(10-10)-oriented hexagonal aluminum iodate surface (P6$_{3}$, hexagonal), top layer O, then O, I and O, from the bulk band edges; DFT-r2SCAN; VBM depth below vacuum 8.66 eV